Slip by 1/3[1-100] on the (0001) plane in hexagonal SiC in P6_3mc (glide set) was studied in HSE06 on r²SCAN geometries (remark: not checked against measurements), where its unstable stacking energy, atoms relaxed only perpendicular to the fault plane equals 3182 mJ/m² and its generalised stacking fault energy at complete slip, with relaxation restricted to the normal direction equals -35.2 mJ/m².
Within r²SCAN+rVV10, the reaction SiH2* → SiH* + H* (decomposition of an adsorbed fragment; the group's H moves to a surface Ge atom that is bonded to its site) bridging neighbouring atoms of two dimers in one row (Si and Si) on otherwise clean Si0.5Ge0.5(001)-(2×1) strained to the Si lattice constant (−2.0%) (2.36 nm² supercell) (remark: this method missed its lab check on barriers; one random arrangement of the alloy; the reference surface relaxed to a lower form) is found to have an activation energy of 1.15 eV and an activation energy for the back reaction of 0.65 eV.
Tricarbonyl(trimethylenemethane)ruthenium adsorbed on amorphous WO3 with 4.1 OH/nm² (model of the native oxide on W) (1.46 nm² supercell, gas pressure 10 Pa) was studied in transition-state theory on HSE06-D3(BJ)//r²SCAN+rVV10 (remark: not checked against measurements; one patch of a glass that a learned potential made), where its log10 of the equilibrium fractional coverage by the intact molecule at 250 °C, ignoring reactions equals -7.9.
Within HSE06 on r²SCAN geometries, an O atom (bonded to 1 In and 3 Zn at 1.92 to 2.19 Å) in amorphous In-Ga-Zn-O (In:Ga:Zn = 1:1:4) (sample 4, generated by quenching, no defect introduced) (remark: such values missed their lab check; a learned potential made the glass) is found to have a ¹⁷O quadrupole coupling constant (C_Q) of -2.29 MHz.
Within DFT (PBEsol), W substituting for Sc at the Σ5 (310)[001] symmetric tilt grain boundary in L12 Al3Sc (one solute atom per 1.06 nm²) (remark: not checked against measurements) is found to have a ΔW_sep per solute atom (Rice-Wang), solute at the most stable site of either fracture surface, negative for embrittlement of 0.11 eV.
the aqueous conversion of [Fe(C2H7O7P2)(OH)(H2O)4]⁺ (octahedral, sextet, ligand bound by 1 phosphoryl O, protonated at alcohol O and phosphoryl O ×3) to [Fe(C2H6O7P2)(H2O)4]⁺ (octahedral, sextet, ligand bound by 2 phosphoryl O, protonated at alcohol O and phosphoryl O ×2) (balanced by liquid water; ligand, in any protonation state: 1-hydroxyethane-1,1-diphosphonate) was studied in ωB97M-V/SMD//B3LYP-D4 with no outer waters (remark: not checked against measurements), where its change in standard Gibbs free energy at 25 °C equals -19.5 kJ mol⁻¹.
Within transition-state theory with Eckart tunneling on r²SCAN-D4//ωB97X-D3(BJ), the gas-phase reaction MoCl5 + Si(OOH)(OSiH3)3 → Mo(OOSi(OSiH3)3)Cl4 + HCl (second reactant: a molecular model of a hydroperoxide; surface modeled: silica) (remark: not checked against measurements; another of the model's groups binds in the highest saddle, which may lie too low) is found to have a log₁₀ of the rate coefficient in cm³ molecule⁻¹ s⁻¹ at 100 °C in the high-pressure limit of -16.9, a log₁₀ of the rate coefficient in cm³ molecule⁻¹ s⁻¹ at 200 °C in the high-pressure limit of -17.0, a log₁₀ of the rate coefficient in cm³ molecule⁻¹ s⁻¹ at 300 °C in the high-pressure limit of -17.0 and a log₁₀ of the rate coefficient in cm³ molecule⁻¹ s⁻¹ at 400 °C in the high-pressure limit of -17.0.
Within ωB97M-V//ωB97X-D3(BJ), the gas-phase dissociation SeH(NCO)⁻ → Se(NCO)⁻ + H (remark: not checked against measurements) is found to have a dissociation energy D_0 of 1.95 eV.
Within scalar-relativistic r²SCAN, a two-atom system of uncharged Be and O in free space (lowest-lying state found, unrestricted orbitals) is found to have a S² expectation value at an internuclear distance of 1.2 Å of 0.00.
Within DFT (r2SCAN), an In atom (with a share of the trapped electrons; neighbours O at 2.18, 2.22, 2.24, 2.30 and 2.63 Å; nearest metal In at 3.15 Å; 1.86 Å from the defect) at an O vacancy (charge 0; the missing O was bonded to 2 In and 1 Zn; nearest metals In at 1.7 Å, In at 1.9 Å, Zn at 2.1 Å, In at 3.4 Å and In at 3.5 Å) in amorphous In-Ga-Zn oxide (In:Ga:Zn = 10:1:1) (remark: such values missed their lab check, which had only other elements; a learned potential made the glass; it may ionize in a larger cell) is found to have an indium-115 quadrupolar coupling C_Q of -97 MHz and a η (EFG) of 0.74.
Within r²SCAN+rVV10, wurtzite AlN:Zr with 6.25% cation-site substitution and 2.08% of cation sites vacant for charge compensation ((0001) epitaxial film, -1% biaxial strain, alloy modeled by one Al44Zr3N48 SQS) (remark: this method missed its lab check) is found to have an ε∞,⊥ of 4.43 and an ion-clamped dielectric constant parallel to c of 4.66.
the product complex of the gas-phase protolysis Pt(acac)2 + HI → Pt(acac)I + Hacac (singlet; Hacac: acetylacetone (enol), acac: acetylacetonate) was studied in ωB97M-V//ωB97X-D3(BJ) (remark: not checked against measurements), where its relative enthalpy at 298 K (vs. separated reactants) equals -69.7 kJ mol⁻¹.